DFT results

DD-PBE0 on HSE06 geometries gives a Ca–Mg defect pair (Ca(Al)–Mg(Al)) in wurtzite AlN (No. 186) (charge +1, spin 3/2, about Cs symmetry, nucleus: Al with 4 N at 1.86 to 1.91 Å, 3.91 Å from the atom with the most spin, mean of 2 alike) (remark: a state with opposed spins is lower; the ground state is unsure; the isotropic part lacks core polarization) an isotropic hyperfine parameter a for ²⁷Al of -9.25 MHz and a b(²⁷Al) = (A∥ − A_iso)/2 of 0.32 MHz.

DD-PBE0 on HSE06 geometries gives an interstitial Ta atom in α-Al2O3 (charge +2, spin 1/2, about Ci symmetry, nucleus: Al with 6 O at 1.82 to 2.02 Å, 3.71 Å from the atom with the most spin, mean of 4 alike) (remark: this charge is never the stable one; the isotropic part lacks core polarization) an isotropic hyperfine parameter a for ²⁷Al of 8.80 MHz and a b(²⁷Al) = (A∥ − A_iso)/2 of 0.77 MHz.